* LaNdBr4, 2D sheet, biaxial strain ε∥ = +1.5%: DFT (PBEsol) mean nearest-neighbor separation 3.124 Å, vertical height h between the lowest and highest atoms 3.393 Å, shortest bond length from Br to its first coordination sphere 3.123 Å, maximum distance from Br to its first-shell neighbors 3.731 Å